DFT results

crystal; space group; method; result
Sr8Rh3TaO16; I-4; DFT-r2SCAN; volume per atom 14 Å3/atom
Zr2MnRh; P4/mmm; DFT-r2SCAN; "on-site magnetic moment m_Zr -0.41 Bohr magnetons; on-site magnetic moment m_Mn 3.18 Bohr magnetons; on-site magnetic moment m_Rh 0.31 Bohr magnetons"
VCl5; P-1; r²SCAN+rVV10; "elastic constant C44 8.7 GPa; elastic constant C55 6.1 GPa; elastic constant C66 7.0 GPa; elastic constant C14 1.6 GPa; elastic constant C15 0.4 GPa; elastic constant C16 0.1 GPa"
LaIrP; P213; DFT-r2SCAN; ΔH_f -1.4 eV atom⁻¹